formula; case; functional; remark; result
Al substituting for Sc at the coincidence interface of Al3Sc(111) with N-terminated TiN(111); one antisite atom per 0.87 nm², matched at 1:4 surface cells, rotated by 0°, TiN strained by -3.4% and -3.4%; GGA-PBEsol; "the same calculation in r2SCAN missed its lab check; an idealized interface, with no sites tried inside the TiN; the conductor would break within itself first"; Rice–Wang ΔW_sep per antisite atom, antisite on the Al3Sc fracture surface (negative = embrittling) 0.26 eV
Co substituting for Si at the coincidence interface of Si-terminated CoSi2(111) with bcc Ta(110); area per antisite 1.22 nm², commensurate at 5:8 surface cells, twist angle of 24.7°, in-plane strains of 0.5% and -1.5% in Ta; RPBE; "the same calculation in r2SCAN missed its lab check; an idealized interface, with no sites tried inside the Ta; the conductor would break within itself first"; Rice–Wang ΔW_sep per antisite atom, antisite on the CoSi2 fracture surface (negative = embrittling) -0.12 eV
Ti on the Si site at the (101) twin boundary in C54 TiSi2; one antisite atom per 0.80 nm², with a the shortest axis and c the longest; GGA-PBEsol; not checked against measurements; Rice-Wang change in cleavage energy per antisite atom, negative when the antisite atom embrittles, with the atom kept in the surface site it has on cleavage -0.84 eV
Si substituting for Co at the coincidence interface of Si-terminated CoSi2(111) with Ta-terminated WC-type TaN(0001); one antisite atom per 0.86 nm², matched at 7:12 surface cells, rotated by 10.9°, TaN strained by -2.2% and -2.2%; RPBE; "the same calculation in r2SCAN missed its lab check; an idealized interface, with no sites tried inside the TaN; the conductor would break within itself first"; Rice–Wang ΔW_sep per antisite atom, antisite on the CoSi2 fracture surface (negative = embrittling) -0.78 eV
W replacing Si at the coincidence heterointerface of the tetragonal polymorph of WSi2, (110) face, and the Ti-terminated (111) face of TiN; single antisite per 0.71 nm², domain-matched 4:9 in surface cells, rotated 0.2°, residual strain of 1.2% and 0.4% in the TiN; GGA-PBEsol; "the same calculation in r2SCAN missed its lab check; an idealized interface, with no sites tried inside the TiN; the conductor would break within itself first"; Rice–Wang ΔW_sep per antisite atom, antisite on the TiN fracture surface (negative = embrittling) 3.03 eV
Si substituting for Co at the coincidence interface of Si-terminated CoSi2(111) with Ti(0001); area per antisite 0.86 nm², commensurate at 7:12 surface cells, twist angle of 10.9°, in-plane strains of -2.2% and -2.2% in Ti; RPBE; "the same calculation in r2SCAN missed its lab check; an idealized interface, with no sites tried inside the Ti; the partner has distorted; the fracture surfaces are metastable; the interface was relaxed in a higher electronic state; the conductor would break within itself first"; Rice–Wang ΔW_sep per antisite atom, antisite on the CoSi2 fracture surface (negative = embrittling) -1.03 eV
Ti substituting for Si at the metastable form of the coincidence interface of C54 TiSi2(001) with N-terminated wurtzite AlN(000-1); one antisite atom per 0.79 nm², matched at 4:9 surface cells, rotated by 0.1°, AlN strained by 2.5% and 1.9%, with a the shortest axis and c the longest; r²SCAN; "this method missed its lab check; an idealized interface, with no sites tried inside the AlN; the clean interface may be only metastable; the fracture surfaces are metastable; the conductor would break within itself first"; "Rice–Wang ΔW_sep per antisite atom, antisite on the TiSi2 fracture surface (negative = embrittling) 0.46 eV; ΔW_sep, antisite on the TiSi2 fracture surface, per unit area 0.09 J/m2"
Al substituting for Ni at the coincidence interface of NiAl(110) with Ta-terminated WC-type TaN(0001); single antisite per 1.51 nm², domain-matched 13:20 in surface cells, rotated 16.1°, residual strain of 1.5% and -0.6% in the TaN; r²SCAN; "this method missed its lab check; an idealized interface, with no sites tried inside the TaN; the host has moments that may be an artifact; the conductor would break within itself first"; "Rice–Wang ΔW_sep per antisite atom, antisite on the NiAl fracture surface (negative = embrittling) -0.30 eV; ΔW_sep, antisite on the NiAl fracture surface, per unit area -0.03 J/m2"
Si substituting for Ti at the coincidence interface of C54 TiSi2(001) with Ta-terminated WC-type TaN(0001); one antisite atom per 1.38 nm², matched at 7:19 surface cells, rotated by 4.2°, TaN strained by -1.2% and -1.8%, with a the shortest axis and c the longest; GGA-PBEsol; "the same calculation in r2SCAN missed its lab check; an idealized interface, with no sites tried inside the TaN; the conductor would break within itself first"; Rice–Wang ΔW_sep per antisite atom, antisite on the TaN fracture surface (negative = embrittling) -0.40 eV
Mo substituting for Si at the coincidence interface of tetragonal MoSi2(110) with Ru(0001); area per antisite 1.24 nm², commensurate at 7:19 surface cells, twist angle of 4.2°, in-plane strains of 1.6% and 1.3% in Ru; RPBE; "the same calculation in r2SCAN missed its lab check; an idealized interface, with no sites tried inside the Ru; the conductor would break within itself first"; Rice–Wang ΔW_sep per antisite atom, antisite on the Ru fracture surface (negative = embrittling) 1.30 eV
Si substituting for Mo at the coincidence interface of tetragonal MoSi2(110) with N-terminated wurtzite AlN(000-1); single antisite per 0.71 nm², domain-matched 4:9 in surface cells, rotated 0.1°, residual strain of -2.8% and -3.1% in the AlN; GGA-PBEsol; "the same calculation in r2SCAN missed its lab check; an idealized interface, with no sites tried inside the AlN; the conductor would break within itself first; the fracture surfaces are metastable; includes a transfer of charge that parted faces wouldn't have"; Rice–Wang ΔW_sep per antisite atom, antisite on the AlN fracture surface (negative = embrittling) -6.12 eV
Ti substituting for Si at the metastable form of the coincidence interface of C54 TiSi2(001) with N-terminated TiN(111); one antisite atom per 1.38 nm², matched at 7:19 surface cells, rotated by 4.2°, TiN strained by -3.1% and -3.6%, with a the shortest axis and c the longest; RPBE; "the same calculation in r2SCAN missed its lab check; an idealized interface, with no sites tried inside the TiN; the clean interface may be only metastable; the fracture surfaces are metastable; the host has moments that may be an artifact; the conductor would break within itself first"; Rice–Wang ΔW_sep per antisite atom, antisite on the TiN fracture surface (negative = embrittling) -1.74 eV
substitutional Al at the Ni site of the Σ5 (210)[001] symmetric tilt grain boundary in CsCl-type NiAl; 0.73 nm² per antisite atom; r²SCAN; "not checked against measurements; the host has moments that may be an artifact"; "Rice-Wang strengthening energy per antisite atom (positive = strengthening, negative = embrittling), antisite atom at its most stable site on either fracture surface -1.06 eV; areal change in work of separation, antisite atom at its most stable site on either fracture surface -0.23 J/m2; free-surface segregation energy in NiAl, antisite at its most stable site on either fracture surface, referenced to a bulk substitutional site (negative if bound) -2.16 eV"
Ru on the Al site at the coincidence interface between RuAl(110) and Ti-terminated TiN(111); single antisite per 1.64 nm², domain-matched 13:21 in surface cells, rotated 11.3°, residual strain of 1.7% and -1.2% in the TiN; RPBE; "the same calculation in r2SCAN missed its lab check; an idealized interface, with no sites tried inside the TiN; the conductor would break within itself first"; Rice–Wang ΔW_sep per antisite atom, antisite on the TiN fracture surface (negative = embrittling) 1.68 eV
Al substituting for Co at the CoAl(110)/Si-terminated 3C-SiC(111) coincidence interface; single antisite per 0.90 nm², domain-matched 8:11 in surface cells, rotated 12.4°, residual strain of 3.1% and -3.3% in the SiC; r²SCAN; "this method missed its lab check; an idealized interface, with no sites tried inside the SiC; the host has moments that may be an artifact; may not be fully relaxed; the interface was relaxed in a higher electronic state; includes a transfer of charge that parted faces wouldn't have"; "Rice–Wang ΔW_sep per antisite atom, antisite on the SiC fracture surface (negative = embrittling) -1.05 eV; ΔW_sep, antisite on the SiC fracture surface, per unit area -0.19 J/m2"
Si substituting for Ni at the coincidence interface of Pnma NiSi(010) with Ta-terminated WC-type TaN(0001); one antisite atom per 1.42 nm², matched at 5:19 surface cells, rotated by 7.4°, TaN strained by 3.5% and -3%; RPBE; "the same calculation in r2SCAN missed its lab check; an idealized interface, with no sites tried inside the TaN; a lower, rearranged form on a fracture surface isn't counted; the conductor would break within itself first"; Rice–Wang ΔW_sep per antisite atom, antisite on the NiSi fracture surface (negative = embrittling) -0.32 eV
Mo substituting for Si at the coincidence interface of tetragonal MoSi2(110) with Ti(0001); one antisite atom per 0.71 nm², matched at 4:9 surface cells, rotated by 0.1°, Ti strained by 2.8% and 2.5%; r²SCAN; "this method missed its lab check; an idealized interface, with no sites tried inside the Ti; a lower, rearranged form isn't counted; the conductor would break within itself first"; "Rice–Wang ΔW_sep per antisite atom, antisite on the Ti fracture surface (negative = embrittling) 1.65 eV; change in the work of separation per area (antisite atom on the Ti fracture surface) 0.37 J/m²"
Mo substituting for Si at the coincidence interface of tetragonal MoSi2(110) with two sheets of graphene; 0.71 nm² per antisite atom, surface-cell ratio 4:13, rotation angle 13.9°, 2.1% and 1.8% strain applied to graphene; r²SCAN+rVV10; "the same calculation in r2SCAN missed its lab check; an idealized interface, with no sites tried inside the graphene; may not be fully relaxed"; "Rice–Wang ΔW_sep per antisite atom, antisite on the MoSi2 fracture surface (negative = embrittling) 0.12 eV; ΔW_sep, antisite on the MoSi2 fracture surface, per unit area 0.03 J/m2"
Si substituting for Co at the Σ9 (221)[1-10] symmetric tilt grain boundary in fluorite CoSi2; 1.27 nm² per antisite atom; r²SCAN; not checked against measurements; "Rice-Wang strengthening energy per antisite atom (positive = strengthening, negative = embrittling), antisite atom at its most stable site on either fracture surface -1.21 eV; areal change in work of separation, antisite atom at its most stable site on either fracture surface -0.15 J/m2; free-surface segregation energy in CoSi2, antisite at its most stable site on either fracture surface, referenced to a bulk substitutional site (negative if bound) -1.43 eV"
Si substituting for Ti at the coincidence interface of C54 TiSi2(001) with bcc Ta(110); one antisite atom per 1.18 nm², matched at 6:15 surface cells, rotated by 10.7°, Ta strained by 1.6% and 0.2%, with a the shortest axis and c the longest; RPBE; "the same calculation in r2SCAN missed its lab check; an idealized interface, with no sites tried inside the Ta; the conductor would break within itself first"; Rice–Wang ΔW_sep per antisite atom, antisite on the Ta fracture surface (negative = embrittling) -0.94 eV
Ru substituting for Al at the RuAl(110)/Si-terminated 3C-SiC(111) coincidence interface; single antisite per 1.64 nm², domain-matched 13:20 in surface cells, rotated 16.1°, residual strain of 0.8% and -1.3% in the SiC; GGA-PBEsol; "the same calculation in r2SCAN missed its lab check; an idealized interface, with no sites tried inside the SiC; includes a transfer of charge that parted faces wouldn't have"; Rice–Wang ΔW_sep per antisite atom, antisite on the SiC fracture surface (negative = embrittling) 2.47 eV
Al substituting for Ru at the Σ7 (321)[-111] symmetric tilt grain boundary in CsCl-type RuAl; one antisite atom per 1.00 nm²; GGA-PBEsol; not checked against measurements; Rice-Wang strengthening energy per antisite atom (positive = strengthening, negative = embrittling), antisite atom at its most stable site on either fracture surface -1.33 eV
Σ3 (111)[1-10] symmetric tilt CSL boundary in CsCl-type IrAl with Al substituted by Ir; 0.62 nm² per antisite atom; GGA-PBEsol; "not checked against measurements; the fracture surfaces are metastable"; Rice-Wang strengthening energy per antisite atom (positive = strengthening, negative = embrittling), antisite atom at its most stable site on either fracture surface 0.20 eV
W substituting for Si at the coincidence interface of tetragonal WSi2(110) with Si-terminated 3C-SiC(111); single antisite per 0.71 nm², domain-matched 4:9 in surface cells, rotated 0.2°, residual strain of -1.7% and -2.5% in the SiC; r²SCAN; "this method missed its lab check; an idealized interface, with no sites tried inside the SiC; includes a transfer of charge that parted faces wouldn't have"; "Rice–Wang ΔW_sep per antisite atom, antisite on the SiC fracture surface (negative = embrittling) 2.94 eV; ΔW_sep, antisite on the SiC fracture surface, per unit area 0.66 J/m2"